Simulation summary

Formula	Space group	System	Functional	Remark	Result
Ni2AuCu	Cmmm, no. 65	-	DFT (r2SCAN)	-	lowest zone-centre optic mode frequency (negative when imaginary) 78.80 1/cm
CaAlGa3O7	P1, no. 1	under uniaxial strain of +1% in the [010] direction	hybrid DFT (HSE06)	-	lowest zone-centre optic mode frequency (negative when imaginary) 90.50 1/cm
Rb2LiRhF6	Fm-3m	-	optB88-vdW	-	lowest zone-centre optic mode frequency (negative when imaginary) 106.9 1/cm
silicon carbide (SiC)	Imm2, no. 44	at 10 gigapascals	GFN1-xTB (tight binding)	-	lowest zone-centre optic mode frequency (negative when imaginary) 246.0 1/cm
dipotassium disulfide (KS)	P-6m2, no. 187	-	DFT (PBEsol)	-	lowest zone-centre optic mode frequency (negative when imaginary) 105.2 1/cm; average lattice thermal conductivity at room temperature 1.098 W m⁻¹ K⁻¹; κ_lat ⊥ c at room temperature 1.238 W m⁻¹ K⁻¹; average κ_L at room temperature (isotopically pure) 1.100 W m⁻¹ K⁻¹
Nb5Hf	C2/m, no. 12	in the Nb5V lattice	DFT (PBEsol)	-	lowest zone-centre optic mode frequency (negative when imaginary) 105.0 1/cm
MgSnSe3	R-3, no. 148	-	DFT (r2SCAN)	-	lowest zone-centre optic mode frequency (negative when imaginary) 66.19 1/cm
Sc2SeO	R-3m, no. 166	-	DFT (r2SCAN)	-	lowest zone-centre optic mode frequency (negative when imaginary) 186.7 1/cm
Ca2ScRuO6	Fm-3m, no. 225	-	hybrid DFT (HSE06)	not the ground state	lowest zone-centre optic mode frequency (negative when imaginary) -219.3 1/cm
Li2BaSe2	P-3m1, no. 164	-	PET-OMat-S (machine-learned potential)	-	lowest zone-centre optic mode frequency (negative when imaginary) 93.86 1/cm
RuCoPbO6	P312, no. 149	at 2 gigapascals	DFT (r2SCAN)	-	lowest zone-centre optic mode frequency (negative when imaginary) 92.42 1/cm
Cu2Al2SeS3	C2	+1% uniaxial strain along [010]	DFT (PBEsol)	-	lowest zone-centre optic mode frequency (negative when imaginary) 72.94 1/cm
RbKAuAs	P2_1/m, no. 11	-	MACE-MPA-0 (machine-learned potential)	-	lowest zone-centre optic mode frequency (negative when imaginary) 35.75 1/cm
Na2LiN9	C2/m, no. 12	-	PBEsol+D3(BJ)-ATM	-	lowest zone-centre optic mode frequency (negative when imaginary) 87.13 1/cm; relative permittivity ε_r (electronic contribution, averaged over directions) 2.589; static refractive index n(0) averaged over directions 1.609
Ba10CaLa	I4/mmm, no. 139	+1% isotropic strain within the (100) plane	DFT (r2SCAN)	-	lowest zone-centre optic mode frequency (negative when imaginary) 28.18 1/cm
CaMgBiCl	R-3m, no. 166	-	PBEsol+D3	-	lowest zone-centre optic mode frequency (negative when imaginary) 47.48 1/cm
ordered AlSb0.75As0.25	R-3m, no. 166	-	DFT (r2SCAN)	-	lowest zone-centre optic mode frequency (negative when imaginary) 57.67 1/cm
Pd4PtAg4	I4/mmm	+2% uniaxial strain along [001]	DFT (r2SCAN)	-	lowest zone-centre optic mode frequency (negative when imaginary) 97.24 1/cm
Cu2HgSiSTe2Se	Cm	-	SOGGA	-	lowest zone-centre optic mode frequency (negative when imaginary) 20.47 1/cm
ordered Hf0.5Zr0.5V5	C2/m, no. 12	-	DFT (r2SCAN)	-	lowest zone-centre optic mode frequency (negative when imaginary) -124.9 1/cm
Zr2Se	P6_3/mmc, no. 194	+0.5% isotropic strain within the (11-20) plane	DFT (PBEsol)	-	lowest zone-centre optic mode frequency (negative when imaginary) 77.89 1/cm
Ag2AuTlTiS4	P-42m	-	MACE-MPA-0 (machine-learned potential)	-	lowest zone-centre optic mode frequency (negative when imaginary) 18.92 1/cm
PtCoO2	R-3m	+3% biaxial strain in the (10-10) plane	PET-OMat-S (machine-learned potential)	-	lowest zone-centre optic mode frequency (negative when imaginary) 152.8 1/cm
MgZrZn	P4/nmm, no. 129	+3.6% isotropic strain within the (001) plane	DFT (PBEsol)	-	lowest zone-centre optic mode frequency (negative when imaginary) 72.77 1/cm
lithium indium telluride (LiInTe2)	P-3m1, no. 164	uniaxially strained by +1.5% along [11-20], zero transverse strain	hybrid DFT (HSE06)	-	lowest zone-centre optic mode frequency (negative when imaginary) 81.38 1/cm
EuMnCoP2	I-4m2, no. 119	-	DFT (r2SCAN)	doubtful: it relaxed to a cell whose proportions differ from the given one's by over 8%	lowest zone-centre optic mode frequency (negative when imaginary) 89.40 1/cm
L12 Pt3Sn	-	-	rVV10	-	lowest zone-centre optic mode frequency (negative when imaginary) 78.43 1/cm
anti-ReO3 copper nitride	-	+0.8% isotropic strain within the (110) plane	PBEsol+U	-	lowest zone-centre optic mode frequency (negative when imaginary) 87.18 1/cm
galena (PbS)	Fm-3m	-0.5% uniaxial strain along [110]	DFT (r2SCAN)	-	lowest zone-centre optic mode frequency (negative when imaginary) 39.97 1/cm
CrAl4	Im-3m, no. 229	-	DFT (LDA)	-	lowest zone-centre optic mode frequency (negative when imaginary) -90.74 1/cm
zinc oxide (ZnO)	-	-	BLYP	-	lowest zone-centre optic mode frequency (negative when imaginary) 84.40 1/cm
InGaB2N4	I-42m, no. 121	-	PET-OMAD-S (machine-learned potential)	-	lowest zone-centre optic mode frequency (negative when imaginary) 206.3 1/cm